{"compound": "Y3PbC", "space_group": "No. 221", "method": "PBEsol", "near-Fermi-level density of states (DOS, window half-width ≈ 0.4 eV) [states/eV per atom]": 0.433}
{"compound": "TaMo3S4Se4", "system": "2D slab", "method": "LDA", "remark": "doubtful", "work function Φ [eV]": 5.70}